Relaxed structures from a DFT study of Cu on Ti's site in TiO2 (P42/mnm)

They can include metastable forms, forms that only their symmetry keeps from distorting, and reference structures, such as a clean host or a free molecule. Many lattices were held, and may come from another functional. Learned potentials proposed many of the starting structures, and made any amorphous part.

A supercell with the defect (1 Cu, 96 O and 47 Ti atoms, charge -3), relaxed in r2SCAN:
144
Lattice="0 9.1924 8.8595 9.1924 0 -8.8595 0 9.1924 -8.8595" pbc="T T T"
O 7.793 7.793 -14.748
O 8.303 5.502 -13.293
O 5.503 8.302 -13.293
O 8.286 10.1 -13.263
Ti 9.19 9.19 -11.859
Ti 9.171 4.573 -11.814
O 7.792 7.792 -11.802
Ti 4.576 9.167 -11.813
O 5.989 10.594 -11.804
O 7.791 12.397 -11.803
O 8.296 5.497 -10.331
Ti 6.898 6.893 -10.346
O 5.497 8.294 -10.331
O 3.694 10.079 -10.341
O 8.289 10.096 -10.326
Ti 6.901 11.481 -10.344
O 5.498 12.889 -10.335
O 8.307 14.692 -10.341
O 7.798 3.199 -8.86
O 5.999 5.998 -8.86
O 3.198 7.797 -8.859
O 7.793 7.793 -8.859
Ti 4.603 9.196 -8.86
Ti 9.188 9.191 -8.859
O 5.985 10.593 -8.86
O 7.792 12.4 -8.859
Ti 9.187 13.78 -8.859
Ti 6.94 2.26 -7.391
O 5.488 3.705 -7.377
O 3.705 5.488 -7.377
O 8.296 5.497 -7.388
Ti 2.256 6.936 -7.39
Ti 6.893 6.898 -7.374
O 5.496 8.295 -7.388
O 3.693 10.08 -7.378
O 8.289 10.096 -7.392
Ti 2.267 11.46 -7.423
Ti 6.904 11.482 -7.374
O 5.497 12.888 -7.384
O 8.306 14.692 -7.378
Ti 6.926 16.118 -7.423
O 8.235 0.959 -7.252
O 0.959 8.234 -7.252
Ti 0.001 9.193 -5.975
O 5.959 1.419 -5.88
O 3.196 3.195 -5.906
O 7.775 3.237 -5.88
Ti 4.598 4.596 -5.939
Ti 9.171 4.579 -5.906
O 1.418 5.958 -5.88
O 5.998 5.998 -5.906
O 3.235 7.775 -5.88
O 7.792 7.792 -5.917
Ti 4.573 9.17 -5.904
O 1.401 10.592 -5.889
O 5.989 10.595 -5.916
O 3.202 12.394 -5.895
O 7.791 12.397 -5.915
Ti 4.596 13.788 -5.905
O 5.992 15.184 -5.896
O 8.286 10.1 -4.456
Ti 2.309 11.503 -4.458
Ti 6.882 16.076 -4.46
Ti 2.315 2.312 -4.399
Ti 6.887 2.308 -4.415
O 5.496 3.698 -4.423
O 3.698 5.495 -4.423
O 8.304 5.503 -4.425
Ti 2.307 6.884 -4.415
Ti 6.888 6.885 -4.401
O 0.907 8.285 -4.403
O 5.503 8.302 -4.426
O 3.691 10.083 -4.433
Ti 6.884 11.498 -4.444
O 0.891 12.883 -4.434
O 5.495 12.89 -4.436
O 3.698 14.687 -4.436
Ti 2.308 16.076 -4.443
O 3.203 3.202 -2.963
Ti 4.6 4.6 -2.955
O 5.993 5.992 -2.964
O 7.794 7.794 -2.97
Ti 4.62 9.213 -2.955
O 5.958 10.611 -2.979
O 3.195 12.387 -2.953
O 7.775 12.428 -2.979
Ti 0.024 13.806 -2.953
O 1.419 15.15 -2.979
O 5.998 15.189 -2.953
O 3.235 16.967 -2.979
O 1.403 5.989 -2.943
O 3.205 7.791 -2.944
O 1.401 10.592 -2.943
Ti 4.596 13.787 -2.92
O 8.234 10.152 -1.607
O 0.959 17.427 -1.607
O 0.888 3.693 -1.481
O 3.697 5.498 -1.476
Ti 2.29 6.906 -1.484
O 0.904 8.29 -1.467
O 5.501 8.306 -1.481
O 3.697 10.09 -1.472
Ti 2.294 11.481 -1.487
Ti 6.937 11.452 -1.468
O 0.899 12.888 -1.471
O 5.488 12.897 -1.482
O 3.704 14.68 -1.482
Ti 2.255 16.128 -1.468
Ti 2.268 2.268 -1.436
Ti 6.928 6.926 -1.436
Cu -0.001 0.002 0
O 1.423 1.423 0
O 3.207 3.207 0.001
Ti 0.009 4.607 0.001
Ti 4.596 4.598 0
O 1.402 5.987 0
O 5.988 5.987 0
O 3.209 7.794 0
O 7.771 7.771 0
Ti 4.593 9.191 0.001
O 1.399 10.591 0
O 5.996 10.59 0
O 3.194 12.386 0
Ti 4.59 13.784 0
O 1.396 15.187 0
O 0.888 3.694 1.482
O 3.697 5.498 1.476
Ti 2.293 6.909 1.486
O 0.904 8.29 1.467
O 5.501 8.307 1.482
O 3.697 10.091 1.472
Ti 2.29 11.485 1.488
O 0.898 12.888 1.472
O 1.403 5.989 2.943
O 3.205 7.792 2.945
O 1.401 10.593 2.944
Ti 0.001 9.191 3
Ti 4.619 9.219 2.955
Ti 0.021 13.81 2.956
O 0.908 8.285 4.404
O 3.691 10.084 4.434
O 0.892 12.883 4.434
O 1.401 10.593 5.889
Ti 0.002 9.196 5.975
